Calculated properties

With r2SCAN, from the Fermi surface, we obtain for Ga2GeAs in P-4m2 a mean plasma frequency of 4.44 eV.

With r2SCAN+U, we obtain for MnFeO3 in P-1 a formation energy of -1.84 eV per atom.

With DFT (r2SCAN), we obtain for BaZn2As2 in P-3m1 a density of 5.76 g/cm³, an energy above competing phases of 39 meV/atom and a cohesive energy of 2.94 eV/atom.

With DFT (r2SCAN), we obtain for the (210) surface plane of Si7C in P-43m a surface energy of 1.33 J/m².